Within RPBE//rev-vdW-DF2, the reaction HI* → H* + I* on Ru(0001) precovered with 1.3 cod per nm² (1.59 nm² cell, cod: 1,5-cyclooctadiene) (remark: the saddle is mainly another motion than the bond's breaking) is found to have an activation barrier relative to the adsorbed reactant of 0.05 eV and an E_TS − E(separately adsorbed products) of 2.33 eV.